DFT results

[r2SCAN+rVV10] Si2BP (Cc): bulk modulus = 126 GPa
[DFT (r2SCAN)] Ni7PdSi8 (P-1): bulk modulus = 178 GPa
[DFT (r2SCAN)] Ti3MoN4 (Pm-3m): bulk modulus = 312 GPa
[DFT (r2SCAN)] TiNb3O6 (R-3): bulk modulus = 164 GPa